First-principles data

Task: estimate the isotropic Eliashberg theory in r²SCAN result for Ca$_{4}$RhIn [P$\bar{1}$, #2] (spin-orbit: if heavy).
Answer: superconducting temperature by isotropic Eliashberg theory in r2SCAN, with any correction for spin-orbit coupling 0.0 K

Q: What does isotropic Eliashberg theory in r²SCAN give for Na$_{3}$BaGe$_{3}$ [P6$_{3}$/m, #176]?
A: The superconducting temperature by isotropic Eliashberg theory in r2SCAN, with any correction for spin-orbit coupling is 1.3 K.

Q: What does isotropic Eliashberg theory in r²SCAN give for TiAl2 [I41/amd]?
A: The superconducting temperature by isotropic Eliashberg theory in r2SCAN, with any correction for spin-orbit coupling is 0.0 K.

Q: What does isotropic Eliashberg theory in r²SCAN give for SrLaGa$_{3}$ [Cmcm, #63]?
A: The superconducting temperature by isotropic Eliashberg theory in r2SCAN, with any correction for spin-orbit coupling is 1.0 K.

Q: What does isotropic Eliashberg theory in r²SCAN give for LaRh$_{3}$B$_{2}$ [P6/mmm, #191] (spin-orbit: if heavy)?
A: The superconducting temperature by isotropic Eliashberg theory in r2SCAN, with any correction for spin-orbit coupling is 6.1 K.

Task: estimate the isotropic Eliashberg theory in r²SCAN result for Sr3AgZn [P21/m].
Answer: superconducting temperature by isotropic Eliashberg theory in r2SCAN, with any correction for spin-orbit coupling 0.0 K

Q: What does isotropic Eliashberg theory in r²SCAN give for LaCoAl4 [Pmma]?
A: The superconducting temperature by isotropic Eliashberg theory in r2SCAN, with any correction for spin-orbit coupling is 0.0 K.

Task: estimate the Eliashberg theory (on r²SCAN's linear response, with PBEsol's spin-orbit correction) result for LiSn$_{4}$Se$_{5}$ [C2/m, #12] (spin-orbit: if heavy).
Answer: superconducting temperature by isotropic Eliashberg theory in r2SCAN, with any correction for spin-orbit coupling 5.4 K, superconducting temperature by anisotropic Eliashberg theory in r2SCAN, with any correction for spin-orbit coupling 5.6 K, electron-phonon coupling λ 0.95, logarithmic mean energy of the phonons that couple 8.8 meV, Sommerfeld coefficient γ in r2SCAN, with any correction for spin-orbit coupling 14.57 mJ/(mol K²) and London penetration depth without defects in r2SCAN, with any correction for spin-orbit coupling 103 nm

Task: estimate the isotropic Eliashberg theory in r²SCAN result for VMo$_{5}$B$_{4}$ [P4/m, #83].
Answer: superconducting temperature by isotropic Eliashberg theory in r2SCAN, with any correction for spin-orbit coupling 3.6 K

Q: What does isotropic Eliashberg theory in r²SCAN give for TiP-type ZrP?
A: The superconducting temperature by isotropic Eliashberg theory in r2SCAN, with any correction for spin-orbit coupling is 0.0 K.

Q: What does isotropic Eliashberg theory in r²SCAN give for ordered TiGa$_{1.5}$Al$_{0.5}$ [Cmmm, #65]?
A: The superconducting temperature by isotropic Eliashberg theory in r2SCAN, with any correction for spin-orbit coupling is 0.0 K.

Q: What does isotropic Eliashberg theory in r²SCAN give for Nb3GaC2 [P63/mmc]?
A: The superconducting temperature by isotropic Eliashberg theory in r2SCAN, with any correction for spin-orbit coupling is 3.0 K.

Q: What does isotropic Eliashberg theory in r²SCAN give for CaZnGa [Imm2, #44]?
A: The superconducting temperature by isotropic Eliashberg theory in r2SCAN, with any correction for spin-orbit coupling is 0.0 K.

Task: estimate the isotropic Eliashberg theory in r²SCAN result for LiRu2Si [Fm-3m].
Answer: superconducting temperature by isotropic Eliashberg theory in r2SCAN, with any correction for spin-orbit coupling 5.9 K

Task: estimate the isotropic Eliashberg theory in r²SCAN result for Ti$_{3}$C$_{2}$As [P6$_{3}$/mmc, #194].
Answer: superconducting temperature by isotropic Eliashberg theory in r2SCAN, with any correction for spin-orbit coupling 13.8 K

Q: What does isotropic Eliashberg theory in r²SCAN give for Zr$_{2}$Al$_{3}$ [Fdd2, #43]?
A: The superconducting temperature by isotropic Eliashberg theory in r2SCAN, with any correction for spin-orbit coupling is 0.0 K.

Q: What does Eliashberg theory (on r²SCAN's linear response, with PBEsol's spin-orbit correction) give for W$_{2}$Si [I4/mcm, #140] (spin-orbit: if heavy)?
A: The superconducting temperature by isotropic Eliashberg theory in r2SCAN, with any correction for spin-orbit coupling is 2.7 K, the superconducting temperature by anisotropic Eliashberg theory in r2SCAN, with any correction for spin-orbit coupling is 2.8 K, the electron-phonon coupling λ in r2SCAN, with any correction for spin-orbit coupling is 0.59, the logarithmic mean energy of the phonons that couple in r2SCAN, with any correction for spin-orbit coupling is 16.7 meV, the Sommerfeld coefficient γ in r2SCAN, with any correction for spin-orbit coupling is 6.00 mJ/(mol K²) and the London penetration depth without defects in r2SCAN, with any correction for spin-orbit coupling is 46 nm.

Task: estimate the isotropic Eliashberg theory in r²SCAN result for Sc$_{2}$Ti$_{2}$N$_{3}$ [C2/m, #12].
Answer: superconducting temperature by isotropic Eliashberg theory in r2SCAN, with any correction for spin-orbit coupling 0.2 K

Task: estimate the isotropic Eliashberg theory in r²SCAN result for ZrNb$_{3}$In$_{2}$C$_{2}$ [P3m1, #156].
Answer: superconducting temperature by isotropic Eliashberg theory in r2SCAN, with any correction for spin-orbit coupling 0.0 K

Q: What does Eliashberg theory (on r²SCAN's linear response, with PBEsol's spin-orbit correction) give for ScHfRuRh [F-43m] (spin-orbit: if heavy)?
A: The superconducting temperature by isotropic Eliashberg theory in r2SCAN, with any correction for spin-orbit coupling is 0.0 K, the superconducting temperature by anisotropic Eliashberg theory in r2SCAN, with any correction for spin-orbit coupling is 0.0 K, the electron-phonon coupling λ is 0.12, the logarithmic mean energy of the phonons that couple is 17.8 meV, the Sommerfeld coefficient γ in r2SCAN, with any correction for spin-orbit coupling is 2.75 mJ/(mol K²) and the product of λ and the phonons' mean square energy in r2SCAN, with any correction for spin-orbit coupling is 46 meV².

Task: estimate the isotropic Eliashberg theory in r²SCAN result for Sc$_{4}$As$_{3}$S [Cmmm, #65].
Answer: superconducting temperature by isotropic Eliashberg theory in r2SCAN, with any correction for spin-orbit coupling 0.0 K

Task: estimate the Eliashberg theory (on r²SCAN's linear response, with PBEsol's spin-orbit correction) result for La2PtGa [Amm2] (spin-orbit: if heavy).
Answer: superconducting temperature by isotropic Eliashberg theory in r2SCAN, with any correction for spin-orbit coupling 5.1 K, superconducting temperature by anisotropic Eliashberg theory in r2SCAN, with any correction for spin-orbit coupling 5.4 K, electron-phonon coupling λ in r2SCAN, with any correction for spin-orbit coupling 1.03, logarithmic mean energy of the phonons that couple in r2SCAN, with any correction for spin-orbit coupling 7.2 meV, Sommerfeld coefficient γ in r2SCAN, with any correction for spin-orbit coupling 18.75 mJ/(mol K²) and London penetration depth without defects in r2SCAN, with any correction for spin-orbit coupling 86 nm

Task: estimate the isotropic Eliashberg theory in r²SCAN result for Er$_{3}$RhZn$_{2}$ [P$\bar{3}$m1, #164].
Answer: superconducting temperature by isotropic Eliashberg theory in r2SCAN, with any correction for spin-orbit coupling 0.3 K

Task: estimate the isotropic Eliashberg theory in r²SCAN result for Nb$_{2}$C [P$\bar{3}$m1, #164].
Answer: superconducting temperature by isotropic Eliashberg theory in r2SCAN, with any correction for spin-orbit coupling 0.0 K